Simulation summary

Task: estimate the r²SCAN result for ZrSc3 (space group Pmm2).
Answer: 3d orbital population per Sc atom (occupied states) 1.8, centroid of the occupied Sc 3d PDOS (EF = 0) -0.93 eV, 4d orbital population per Zr atom (occupied states) 3.2 and centroid of the occupied Zr 4d PDOS (EF = 0) -0.99 eV